crystal; space group; functional; atomic volume [Å3/atom]
ScBi₃Se₆ (scandium bismuth selenide); P2₁/m, monoclinic; GGA-PBEsol; 26.8